Within r2SCAN meta-GGA, monoclinic LiTlP2O7 [P2_1] is found to have a formation energy relative to the convex hull of 0.0 meV atom⁻¹, a crystal binding energy relative to isolated atoms of 4.84 eV per atom, a crystal density of 4.45 g/cm^3 and a formation energy with SOC of -2.077 eV per atom.
Within r2SCAN meta-GGA, cubic FeCo2Ir [Fm-3m] is found to have a modulus of the Fe atomic spin moment with SO coupling of 3.13 μB, a modulus of the Co atomic spin moment with SO coupling of 2.12 μB, a modulus of the Ir atomic spin moment with SO coupling of 0.91 μB and a total spin moment M_spin with spin–orbit coupling (SOC) of 8.00 μB per formula unit.
tetragonal YPu4O10 [I4/m] was studied in r2SCAN meta-GGA, where its dNN(Pu–O) equals 2.30 angstrom and its dNN(Y–O) equals 2.36 angstrom.
Within r2SCAN meta-GGA, trigonal Zr2NiAu3Al2 [P3m1] (remark: metallic, and in good metals electrons carry most of the heat) is found to have a ratio of bulk to shear moduli (K/G) of 2.50, a longitudinal sound velocity of 4.70 km/s, a transverse sound velocity of 2.40 km/s, an average speed of sound of 2.69 km/s, a θD of 308 K and a minimum lattice thermal conductivity κ_min of 0.78 W m⁻¹ K⁻¹.